crystal	symmetry	case	functional	result
Mo2PtNi intermetallic	Cmmm	-	DFT-PBEsol	frequency of the lowest Γ-point optical mode (negative values denote imaginary frequencies) 78.67 cm-1
Pt2Au3	R-3m	+2% biaxial strain in the (0001) plane, other dimensions held	MACE-MPA-0 (machine-learned potential)	frequency of the lowest Γ-point optical mode (negative values denote imaginary frequencies) 28.93 cm-1
Al2As2Cs2S	C2/m	-	DFT (LDA)	atomic volume 27.7 Å^3/atom
SrMg2Sn2	I4/mmm	-	TM	density of electronic states g(E) within roughly 0.2 eV on either side of the Fermi level 0.385 states/eV per atom
hafnium nickel nitride Hf3NiN	Cmcm	-	PET-OMat-S (machine-learned potential)	atomic volume 15.7 Å^3/atom
BGa4InP6	P3m1	-	DFT-PBEsol	ΔHf -0.21 eV/atom
Ag3Cu intermetallic	I4/mmm	-	DFT-PBEsol	atomic volume 15.4 Å^3/atom
MoRh2Cu	I4/mmm	-	DFT-HSE06	density of electronic states g(E) within roughly 0.2 eV on either side of the Fermi level 0.393 states/eV per atom; Fermi velocity averaged over the Fermi surface 6.374 10⁵ m/s